| crystal | case | functional | remark | result |
|---|---|---|---|---|
| supported Nb_6 cluster on hydroxylated α-Al₂O₃(0001) at a bridging-OH density of 15.3 nm⁻² | lowest-lying isomer found, unreacted with the support | PBEsol | the same calculation in r2SCAN+rVV10 missed its lab check; may include a change of the surface itself; rests on an intact structure that is metastable against reacting with the surface | energy gain per atom on clustering of isolated adatoms (positive if clustering is favourable) 3.68 eV; energy required to detach a single atom from the cluster onto the bare surface as an isolated adatom 4.61 eV; formation energy per metal atom (reference: bulk metal) 2.57 eV; splitting energy into 4-atom + 2-atom adsorbed clusters 5.29 eV; splitting energy into 3-atom + 3-atom adsorbed clusters 6.03 eV |
| cluster of 5 rhodium atoms on the (101) face of α-cristobalite SiO₂ bearing 4.9 NH₂ groups per square nanometer | lowest-lying isomer found, unreacted with the support | r2SCAN+rVV10 | this method missed its lab check; the surface is metastable, as it has a lower form | energy gain per atom on clustering of isolated adatoms (positive if clustering is favourable) 0.92 eV; formation energy per metal atom (reference: bulk metal) 2.63 eV; cluster binding energy per atom with respect to atoms in vacuum (> 0 if bound) 3.15 eV |
| a 3-atom Re cluster on monolayer h-BN | lowest form found, unreacted with the surface | r2SCAN+rVV10 | this method missed its lab check | energy gain per atom on clustering of isolated adatoms (positive if clustering is favourable) 2.51 eV; energy required to detach a single atom from the cluster onto the bare surface as an isolated adatom 3.86 eV; formation energy per metal atom (reference: bulk metal) 5.23 eV; cluster binding energy per atom with respect to atoms in vacuum (> 0 if bound) 2.73 eV |
| supported Re_6 cluster on bare RuAl(110) | lowest-lying isomer found, unreacted with the support | RPBE | the same calculation in r2SCAN+rVV10 missed its lab check | energy gain per atom on clustering of isolated adatoms (positive if clustering is favourable) 0.90 eV; energy required to detach a single atom from the cluster onto the bare surface as an isolated adatom 1.49 eV; formation energy per metal atom (reference: bulk metal) 1.28 eV; cluster binding energy per atom with respect to atoms in vacuum (> 0 if bound) 5.77 eV; splitting energy into 4-atom + 2-atom adsorbed clusters 1.40 eV; splitting energy into 3-atom + 3-atom adsorbed clusters 2.56 eV |
| a 2-atom Ta cluster on β-Si3N4(10-10) with 4.5 NH2 and 4.5 NH per nm² | lowest form found, unreacted with the surface | HSE06+D3(BJ)//r2SCAN+rVV10 | the same calculation in r2SCAN+rVV10 missed its lab check; may include a change of the surface itself; rests on an intact structure that is metastable against reacting with the surface | energy gain per atom on clustering of isolated adatoms (positive if clustering is favourable) 1.54 eV; energy required to detach a single atom from the cluster onto the bare surface as an isolated adatom 3.07 eV; cluster binding energy per atom with respect to atoms in vacuum (> 0 if bound) 3.44 eV |
| a 4-atom Nb cluster on bare GaN(10-10) | lowest form found, unreacted with the surface | PBEsol | the same calculation in r2SCAN+rVV10 missed its lab check; the intact adatom is only metastable; the flat form isn't level | energy gain per atom on clustering of isolated adatoms (positive if clustering is favourable) 0.58 eV; energy required to detach a single atom from the cluster onto the bare surface as an isolated adatom 0.99 eV |
| Al_3 cluster on Si(111):H with each top-layer Si atom bonded to one H | lowest-lying isomer found, unreacted with the support | r2SCAN+rVV10 | this method missed its lab check; the intact adatom is only metastable; rests on an intact structure that is metastable against reacting with the surface | energy gain per atom on clustering of isolated adatoms (positive if clustering is favourable) 0.75 eV; energy required to detach a single atom from the cluster onto the bare surface as an isolated adatom 1.24 eV |
| a 2-atom Pt cluster on bare rutile TiO2(110) | lowest form found, unreacted with the surface | rev-vdW-DF2 | the same calculation in r2SCAN+rVV10 missed its lab check; depends on the slab's thickness | energy gain per atom on clustering of isolated adatoms (positive if clustering is favourable) 0.65 eV; energy required to detach a single atom from the cluster onto the bare surface as an isolated adatom 1.31 eV; formation energy per metal atom (reference: bulk metal) 2.72 eV |